DFT results

According to r2SCAN+rVV10, monoclinic ScSb₂S₄Br in C2/m, No. 12 has an E_exf of 25.9 meV Å⁻², an exfoliation energy E_exf of 110 meV atom⁻¹ and a rigid-layer exfoliation energy of 31.6 meV Å⁻².
At the r2SCAN+rVV10 level, monoclinic NaSbAt₄ in C2/m, No. 12 shows an E_exf of 12.9 meV Å⁻², an exfoliation energy E_exf of 75 meV atom⁻¹, an exfoliation energy from a more stable stacking of 14.3 meV Å⁻² and a monolayer ionization energy of 5.97 eV.
According to r2SCAN+rVV10, triclinic AsTeSe₂ in P1, No. 1 has an E_exf of 13.9 meV Å⁻², an exfoliation energy E_exf of 102 meV atom⁻¹, a vacuum level difference between the two sides of the monolayer of 0.55 eV, a monolayer thickness t (top to bottom atomic plane) of 2.93 Å and a center-to-center distance between adjacent layers in the bulk of 4.33 Å.
At the r2SCAN+rVV10 level, tetragonal strontium hexafluoroaurate(V) in P4̄m2, No. 115 shows an E_exf of 8.6 meV Å⁻², an exfoliation energy E_exf of 21 meV atom⁻¹, a rigid-layer exfoliation energy of 10.6 meV Å⁻² and a monolayer ionization energy of 10.44 eV.
According to r2SCAN+rVV10, orthorhombic C₁₂H₈CdN₁₀S₂ in Aea2, No. 41 has an E_exf of 19.5 meV Å⁻², an exfoliation energy E_exf of 26 meV atom⁻¹, a monolayer ionization energy of 4.70 eV and an electron affinity (EA) of a single layer of 2.31 eV.
According to r2SCAN+rVV10, TlYBr4 in C2/m has an E_exf of 11.1 meV Å⁻², an exfoliation energy E_exf of 64 meV atom⁻¹, a monolayer ionization energy of 6.76 eV and an electron affinity (EA) of a single layer of 3.65 eV.
According to r2SCAN+rVV10, tetragonal NbSiTe in P4/nmm, No. 129 has an E_exf of 27.6 meV Å⁻², an exfoliation energy E_exf of 57 meV atom⁻¹, a N(E_F) of the monolayer of 0.42 per eV per atom, a work function of the layer of 4.47 eV and a monolayer thickness t (top to bottom atomic plane) of 6.80 Å.
At the r2SCAN+rVV10 level, trigonal La₂PI₂ in P3̄m1, No. 164 shows an E_exf of 13.6 meV Å⁻², an exfoliation energy E_exf of 44 meV atom⁻¹, an exfoliation energy from a more stable stacking of 13.9 meV Å⁻², a N(E_F) of the monolayer of 0.36 per eV per atom and a work function of the layer of 4.29 eV.
At the r2SCAN+rVV10 level, monoclinic SiSeS in P2₁/c, No. 14 shows an E_exf of 13.1 meV Å⁻², an exfoliation energy E_exf of 52 meV atom⁻¹, a monolayer ionization energy of 6.48 eV and an electron affinity (EA) of a single layer of 3.21 eV.
At the r2SCAN+rVV10 level, Nb3Te2 in I4/mmm shows an E_exf of 29.2 meV Å⁻², an exfoliation energy E_exf of 72 meV atom⁻¹, a N(E_F) of the monolayer of 0.53 per eV per atom, a work function of the layer of 3.90 eV and a monolayer thickness t (top to bottom atomic plane) of 5.97 Å.
According to r2SCAN+rVV10, trigonal Nb₃TeI₇ in P3m1, No. 156 has an E_exf of 17.9 meV Å⁻², an exfoliation energy E_exf of 83 meV atom⁻¹, a vacuum level difference between the two sides of the monolayer of 0.66 eV, a monolayer thickness t (top to bottom atomic plane) of 3.94 Å and a monolayer strain on release from the crystal of 0.0 %.
At the r2SCAN+rVV10 level, rhombohedral Te₄O₉ in R3̄, No. 148 shows an E_exf of 31.6 meV Å⁻², an exfoliation energy E_exf of 91 meV atom⁻¹ and a monolayer ionization energy of 7.10 eV.
According to r2SCAN+rVV10, La4P2Te in R-3m has an E_exf of 78.1 meV Å⁻², an exfoliation energy E_exf of 177 meV atom⁻¹, a N(E_F) of the monolayer of 0.81 per eV per atom, a work function of the layer of 3.21 eV and a single-layer total magnetization of 2.16 μB per formula unit.
According to r2SCAN+rVV10, Pb2SeBr2 in R-3m has an E_exf of 12.2 meV Å⁻², an exfoliation energy E_exf of 40 meV atom⁻¹, an exfoliation energy from a more stable stacking of 12.4 meV Å⁻² and a monolayer ionization energy of 6.60 eV.
According to r2SCAN+rVV10, CaAu2SnSe4 in I222 has an E_exf of 21.9 meV Å⁻², an exfoliation energy E_exf of 134 meV atom⁻¹ and a monolayer ionization energy of 6.32 eV.
At the r2SCAN+rVV10 level, rhombohedral Ce₂SeCl₂F₂ in R3̄m, No. 166 shows an E_exf of 13.0 meV Å⁻², an exfoliation energy E_exf of 28 meV atom⁻¹, a monolayer ionization energy of 5.71 eV and an electron affinity (EA) of a single layer of 4.72 eV.